DFT results

Si on C's site near the interface of SiO2 on 4H-SiC(11-20), 3.7 Å into the 4H-SiC from interface 2, at a site bonded to 4 Si by TASK (remark: one site in one model; a metastable level in HSE06; includes a wider rearrangement of the stack; not converged with the cell's size; the same calculation in HSE06 missed its lab check) => +1/0 trap level above the valence band edge of 4H-SiC 0.91 eV